Computed values

When V5Si3 (I4/mcm) is calculated with r2SCAN meta-GGA, the net magnetization is 0.00 Bohr magnetons per atom.